DFT results

Compound & Case & Theory & Remark & Reaction energy of filling the O vacancy (negative if favourable) (from ½Cl2, charge 0 when empty and +1 when filled, Fermi level at the conduction band minimum) [eV] & Reaction energy of filling the O vacancy (negative if favourable) (from ½Cl2, charge +2 when empty and +1 when filled, Fermi level at the conduction band minimum) [eV] \\
\hline
one Cl atom replacing one O atom in a-InGaZnO$_{4}$ & O site, first coordination shell in the undefected structure: 2 Ga (1.89, 1.89 Å) + 1 In (2.20 Å) & DD-PBE0 & a learned potential made the glass; not checked against measurements; one site in one model & -1.23 & -1.23 \\